Computed values

With r2SCAN, we obtain for CaCu2O2 in I41/amd an electron density of states mass of 0.27 m_e, an effective density of conduction states at 300 K of 3.5e+18 per cm³, a distance to the next conduction band of 0.32 eV, a hole mass of 1.7 m_e, a hole density of states mass of 3.1 m_e and an effective density of valence states at 300 K of 1.4e+20 per cm³.

Calculations on ordered TlI$_{0.8}$Br$_{0.2}$ in Immm with r2SCAN+rVV10 yield an electron density of states mass of 0.79 m_e, an effective density of conduction states at 300 K of 1.8e+19 per cm³, a distance to the next conduction band of 0.23 eV, a hole mass of 0.42 m_e, a hole density of states mass of 0.91 m_e and an effective density of valence states at 300 K of 2.2e+19 per cm³.

With r2SCAN+rVV10, we obtain for ZrRuI$_6$ in P31m an electron density of states mass of 3.2 m_e, an effective density of conduction states at 300 K of 1.4e+20 per cm³, a distance to the next conduction band of 0.08 eV, a hole mass of 8.2 m_e, a hole density of states mass of 18 m_e and an effective density of valence states at 300 K of 2e+21 per cm³.

With r2SCAN+U+rVV10, we obtain for MnGa$_2$I$_6$Cl$_2$ in C2/m an electron density of states mass of 0.84 m_e, an effective density of conduction states at 300 K of 1.9e+19 per cm³, a distance to the next conduction band of its spin of 0.33 eV, a hole mass of 2.8 m_e, a hole density of states mass of 2.9 m_e and an effective density of valence states at 300 K of 1.2e+20 per cm³.

Calculations on CsKNaAs in P$\bar{3}$m1 with r2SCAN+rVV10 yield an electron density of states mass of 0.18 m_e, an effective density of conduction states at 300 K of 1.9e+18 per cm³, a distance to the next conduction band of 1.77 eV, a hole mass of 3.6 m_e, a hole density of states mass of 7.1 m_e and an effective density of valence states at 300 K of 4.7e+20 per cm³.

With r2SCAN+rVV10, we obtain for Rb2CaHfTe4 in P2/m an electron density of states mass of 1.3 m_e, an effective density of conduction states at 300 K of 3.9e+19 per cm³, a distance to the next conduction band of 0.99 eV, a hole mass of 0.41 m_e, a hole density of states mass of 0.60 m_e and an effective density of valence states at 300 K of 1.2e+19 per cm³.

With r2SCAN, we obtain for PIO$_4$ in C2/c an electron density of states mass of 1.6 m_e, an effective density of conduction states at 300 K of 5.3e+19 per cm³, a distance to the next conduction band of 0.59 eV, a hole mass of 2.6 m_e, a hole density of states mass of 4.0 m_e and an effective density of valence states at 300 K of 2e+20 per cm³.

With r2SCAN+rVV10, we obtain for HgAu$_2$Te$_2$ in C2/m an electron density of states mass of 0.32 m_e, an effective density of conduction states at 300 K of 4.5e+18 per cm³, a distance to the next conduction band of 1.84 eV, a hole mass of 0.16 m_e, a hole density of states mass of 0.42 m_e and an effective density of valence states at 300 K of 6.9e+18 per cm³.

Calculations on Ra3Y2O5Cl2 in I4/mmm with r2SCAN yield an electron density of states mass of 0.58 m_e, an effective density of conduction states at 300 K of 1.1e+19 per cm³, a distance to the next conduction band of 0.08 eV, a hole mass of 2.7 m_e, a hole density of states mass of 6.7 m_e and an effective density of valence states at 300 K of 4.4e+20 per cm³.

Calculations on BaNi$_2$F$_8$ in C2 with r2SCAN+U yield an electron density of states mass of 5.4 m_e, an effective density of conduction states at 300 K of 3.2e+20 per cm³, a distance to the next conduction band of its spin of 0.23 eV, a distance to the conduction bottom of the other spin of 1.45 eV, a hole mass of 3.1 m_e and a hole density of states mass of 2.1 m_e.

Calculations on Ba2Sr4N3I3 in P-3m1 with r2SCAN+rVV10 yield an electron density of states mass of 2.3 m_e, an effective density of conduction states at 300 K of 8.6e+19 per cm³, a distance to the next conduction band of 1.03 eV, a hole mass of 10 m_e, a hole density of states mass of 19 m_e and an effective density of valence states at 300 K of 2e+21 per cm³.

Calculations on Rb$_2$PbSn$_2$S$_4$ in C2/m with r2SCAN+rVV10 yield an electron density of states mass of 1.1 m_e, an effective density of conduction states at 300 K of 3.1e+19 per cm³, a distance to the next conduction band of 0.39 eV, a hole mass of 0.59 m_e, a hole density of states mass of 2.9 m_e and an effective density of valence states at 300 K of 1.2e+20 per cm³.

With r2SCAN+rVV10, we obtain for Li2CeNdSe4 in P2/m an electron density of states mass of 0.89 m_e, an effective density of conduction states at 300 K of 2.1e+19 per cm³, a distance to the next conduction band of its spin of 0.02 eV, a hole density of states mass of 28 m_e, an effective density of valence states at 300 K of 3.8e+21 per cm³ and a distance to the next valence band of its spin of 1.28 eV.

With r2SCAN+U, we obtain for K3Fe(PO4)2 in P-3m1 an electron density of states mass of 9.3 m_e, an effective density of conduction states at 300 K of 7.1e+20 per cm³, a distance to the next conduction band of its spin of 0.07 eV, a hole mass of 3.6 m_e, a hole density of states mass of 6.6 m_e and an effective density of valence states at 300 K of 4.3e+20 per cm³.

With r2SCAN+rVV10, we obtain for Rb$_2$SmYTe$_4$ in P2/m an electron density of states mass of 1.2 m_e, an effective density of conduction states at 300 K of 3.4e+19 per cm³, a distance to the next conduction band of 0.01 eV, a hole mass of 0.54 m_e, a hole density of states mass of 1.1 m_e and an effective density of valence states at 300 K of 2.8e+19 per cm³.

Calculations on YCu$_3$(OH)$_6$Cl$_3$ in P$\bar{3}$m1 with r2SCAN yield an electron density of states mass of 10 m_e, an effective density of conduction states at 300 K of 8.1e+20 per cm³, a distance to the next conduction band of its spin of 0.07 eV, a hole density of states mass of 21 m_e, an effective density of valence states at 300 K of 2.5e+21 per cm³ and a distance to the next valence band of its spin of 0.00 eV.

With r2SCAN, we obtain for Li$_{2}$Mg$_{2}$S$_{6}$U in C2/m, monoclinic an electron density of states mass of 33 m_e, an effective density of conduction states at 300 K of 4.8e+21 per cm³, a distance to the next conduction band of 0.25 eV, a hole mass of 1.1 m_e, a hole density of states mass of 1.5 m_e and an effective density of valence states at 300 K of 4.8e+19 per cm³.

With r2SCAN, we obtain for HfB2O5 in P21/c an electron density of states mass of 2.8 m_e, an effective density of conduction states at 300 K of 1.2e+20 per cm³, a distance to the next conduction band of 0.03 eV, a hole mass of 4.6 m_e, a hole density of states mass of 6.3 m_e and an effective density of valence states at 300 K of 3.9e+20 per cm³.

With r2SCAN, we obtain for Ba3ZnOs2O9 in P63/mmc an electron density of states mass of 9.8 m_e, an effective density of conduction states at 300 K of 7.7e+20 per cm³, a distance to the next conduction band of its spin of 0.00 eV, a hole mass of 5.5 m_e, a hole density of states mass of 8.3 m_e and an effective density of valence states at 300 K of 6e+20 per cm³.

Calculations on FeInGaO$_4$ in Imma with r2SCAN+U yield an electron density of states mass of 0.28 m_e, an effective density of conduction states at 300 K of 3.8e+18 per cm³, a distance to the next conduction band of its spin of 2.50 eV, a hole mass of 11 m_e, a hole density of states mass of 11 m_e and an effective density of valence states at 300 K of 9.5e+20 per cm³.

Calculations on NH$_4$Fe$_3$(SO$_4$)$_2$(OH)$_6$ in C2 with r2SCAN+U+rVV10 yield an electron density of states mass of 18 m_e, an effective density of conduction states at 300 K of 2e+21 per cm³, a distance to the next conduction band of its spin of 0.02 eV, a hole mass of 9.7 m_e, a hole mass within layers of 6.5 m_e and a hole density of states mass of 9.6 m_e.

With r2SCAN, we obtain for NdVO4 in I41/amd an electron density of states mass of 1.1 m_e, an effective density of conduction states at 300 K of 3e+19 per cm³, a distance to the next conduction band of 0.72 eV, a hole mass of 4.2 m_e, a hole density of states mass of 7.7 m_e and an effective density of valence states at 300 K of 5.3e+20 per cm³.

Calculations on Li$_2$PtF$_6$ in P4$_2$/mnm with r2SCAN yield an electron density of states mass of 13 m_e, an effective density of conduction states at 300 K of 1.2e+21 per cm³, a distance to the next conduction band of 0.00 eV, a hole mass of 10 m_e, a hole density of states mass of 17 m_e and an effective density of valence states at 300 K of 1.7e+21 per cm³.

Calculations on K$_3$MoF$_6$ in Fm$\bar{3}$m with r2SCAN+U yield an electron density of states mass of 0.36 m_e, an effective density of conduction states at 300 K of 5.5e+18 per cm³, a distance to the next conduction band of its spin of 1.84 eV, a distance to the conduction bottom of the other spin of 0.16 eV, a hole mass of 20 m_e and a hole density of states mass of 24 m_e.

Calculations on Mn2AtBr3 in P-3m1 with r2SCAN+U+rVV10 yield an electron density of states mass of 2.0 m_e, an effective density of conduction states at 300 K of 7.3e+19 per cm³, a distance to the next conduction band of its spin of 0.06 eV, a hole mass of 1.5 m_e, a hole density of states mass of 3.0 m_e and an effective density of valence states at 300 K of 1.3e+20 per cm³.

With r2SCAN+U, we obtain for Sr$_2$FeWO$_6$ in P$\bar{1}$ an electron density of states mass of 3.0 m_e, an effective density of conduction states at 300 K of 1.3e+20 per cm³, a distance to the next conduction band of its spin of 0.00 eV, a hole mass of 28 m_e, a hole density of states mass of 17 m_e and an effective density of valence states at 300 K of 1.7e+21 per cm³.

Calculations on CaAg2InCl8 in P2/m with r2SCAN+rVV10 yield an electron density of states mass of 9.5 m_e, an effective density of conduction states at 300 K of 7.3e+20 per cm³, a distance to the next conduction band of its spin of 2.34 eV, a hole mass of 4.9 m_e, a hole density of states mass of 9.7 m_e and an effective density of valence states at 300 K of 7.6e+20 per cm³.

Calculations on BiHgOS in C2 with r2SCAN yield an electron density of states mass of 0.99 m_e, an effective density of conduction states at 300 K of 2.5e+19 per cm³, a distance to the next conduction band of 0.37 eV, a hole mass of 1.6 m_e, a hole density of states mass of 6.7 m_e and an effective density of valence states at 300 K of 4.4e+20 per cm³.

Calculations on LiAg$_4$Cl$_5$ in P3m1 with r2SCAN+rVV10 yield an electron density of states mass of 0.58 m_e, an effective density of conduction states at 300 K of 1.1e+19 per cm³, a distance to the next conduction band of 0.45 eV, a hole mass of 7.0 m_e, a hole density of states mass of 4.7 m_e and an effective density of valence states at 300 K of 2.5e+20 per cm³.

With r2SCAN+U+rVV10, we obtain for cubic perovskite TlMnCl$_3$ an electron density of states mass of 0.92 m_e, an effective density of conduction states at 300 K of 2.2e+19 per cm³, a distance to the next conduction band of its spin of 0.43 eV, a hole mass of 2.8 m_e, a hole density of states mass of 13 m_e and an effective density of valence states at 300 K of 1.2e+21 per cm³.

Calculations on SnF$_3$ in P4$_2$/mcm with r2SCAN yield an electron density of states mass of 0.89 m_e, an effective density of conduction states at 300 K of 2.1e+19 per cm³, a distance to the next conduction band of 1.05 eV, a hole mass of 1.1 m_e, a hole density of states mass of 1.8 m_e and an effective density of valence states at 300 K of 6e+19 per cm³.

With r2SCAN+rVV10, we obtain for PrSI in R$\bar{3}$m an electron density of states mass of 3.6 m_e, an effective density of conduction states at 300 K of 1.7e+20 per cm³, a distance to the next conduction band of 0.65 eV, a hole mass of 0.94 m_e, a hole density of states mass of 0.92 m_e and an effective density of valence states at 300 K of 2.2e+19 per cm³.